DFT results

At the PBEsol on rescaled r²SCAN geometries level, cleavage along a (111) plane doped with Sc at Al sites in Al (Fm-3m) (3.63 Sc atoms/nm² (1 per 4 primitive surface cells), charge-neutral supercell, cleaved between atomic layers 2.30 Å apart) (remark: not checked against measurements) shows a rigid ΔW_sep per Sc atom (doped minus pure crystal) of 0.18 eV, a peak cohesive stress in unrelaxed cleavage, approximated by the stress at r2SCAN's peak-stress opening of 13.1 GPa and a relative change in maximum cleavage stress with respect to the pristine crystal, estimated at the separation where the r²SCAN traction peaks of 7.7 %.
According to PBEsol on rescaled r²SCAN geometries, cleavage along a (10-10) plane doped with Sc at Al sites in AlN (P63mc) (hexagonal wurtzite, scandium sheet concentration 1.62 atoms per nm² or 1 for every 4 primitive 2D cells, uncharged cell, split between atomic planes spaced 1.79 Å, each surface exposing both Al and N) (remark: not checked against measurements) has a rigid ΔW_sep per Sc atom (doped minus pure crystal) of -0.81 eV, a peak cohesive stress in unrelaxed cleavage, approximated by the stress at r2SCAN's peak-stress opening of 40.3 GPa and a relative change in maximum cleavage stress with respect to the pristine crystal, estimated at the separation where the r²SCAN traction peaks of -4.2 %.